crystal; symmetry; case; functional; result
VMnCo3Si; R3m; (01-12) surface; DFT (r2SCAN); γ_surf 2.4 J/m^2
monoclinic yttrium orthoniobate; -; -; DFT (r2SCAN); ΔHf -3.5 eV/atom
Hf3Pt2CuIn2Sb; I-4m2; -; DFT (r2SCAN); "modulus of elasticity in shear 68 GPa; tensile modulus 175 GPa"
(010)-oriented Ta4AlSiB4 surface; P2/c; -; DFT (r2SCAN); vacuum work function 3.9 eV